Calculated properties

formula & symmetry & method & result & experiment \\
\hline
RbMg2Mn2As3 & P4mm & r²SCAN+rVV10 & density 4.06 g cm⁻³; E$_{hull}$ (compound itself excluded from the hull) 24 meV per atom; cohesive energy 3.23 eV atom⁻¹ & - \\
NaClO$_{4}$·H$_{2}$O & Pna2$_{1}$ & r²SCAN+rVV10 & density 2.17 g cm⁻³; E$_{hull}$ (compound itself excluded from the hull) 43 meV per atom; cohesive energy 3.19 eV atom⁻¹ & NaClO4(H2O) (rhombohedral): density = 2.02 g/cm³ \\
Re$_{3}$B & C2/m & DFT (r2SCAN) & density 19.16 g cm⁻³; E$_{hull}$ (compound itself excluded from the hull) -27 meV per atom; cohesive energy 7.43 eV atom⁻¹; Fermi-level density of states 0.50 per eV per atom & Re3B (orthorhombic, Cmcm): density = 19.36 g/cm³ (theoretical density from lattice) \\
LiTaF$_{6}$ & R-3 & r²SCAN+rVV10 & density 5.08 g cm⁻³; E$_{hull}$ (compound itself excluded from the hull) -70 meV per atom; cohesive energy 5.42 eV atom⁻¹ & - \\
PbMn$_{19}$O$_{20}$ & I-4 & r²SCAN+U & density 4.83 g cm⁻³; E$_{hull}$ (compound itself excluded from the hull) 26 meV per atom & - \\
CaMnZnGe$_{2}$ & I-4m2 & DFT (r2SCAN) & density 5.38 g cm⁻³; E$_{hull}$ (compound itself excluded from the hull) 3 meV per atom; cohesive energy 3.36 eV atom⁻¹; Fermi-level density of states 0.34 per eV per atom & - \\
Cs$_{2}$Pt & Fm-3m & DFT (PBE) & density 5.48 g cm⁻³; E$_{hull}$ (compound itself excluded from the hull) -44 meV per atom; cohesive energy 2.37 eV atom⁻¹ & - \\
NiPdAs & P-62m & r²SCAN+rVV10 & density 9.76 g cm⁻³; cohesive energy 4.46 eV atom⁻¹; Fermi-level density of states 0.614 per eV per atom & NiPdAs (majakite): density = 10.42 g/cm³ (X-ray density) \\